Simulation summary

tetragonal TaAs (tantalum arsenide) (space group #109), ε_biax = -2.25% in the (001) plane, all other strains zero
functional: SevenNet-0+D3(BJ) (machine-learned potential)
strain energy: 23.59 meV per atom
mean in-plane stress σ∥ (positive = tensile): -10.52 GPa

orthorhombic cadmium zinc telluride (CdZn3Te4) (space group #38), +2.4% uniaxial deformation along [001], cell otherwise fixed
functional: AM05
strain energy: 3.588 meV per atom
axial stress under uniaxial loading (tensile positive): 1.602 GPa

monoclinic TaW3Ag intermetallic (space group #8), ε_[001] = -1%, uniaxial
functional: r2SCAN
strain energy: 1.878 meV per atom
axial stress under uniaxial loading (tensile positive): -3.662 GPa

orthorhombic iron cobalt nickel boride (FeCoNi2B4) (space group #25), sheared by +1.5% between the [100] and [010] axes
functional: PET-OMat-S (machine-learned potential)
strain energy: 0.812 meV per atom
shearing stress (τ): 2.249 GPa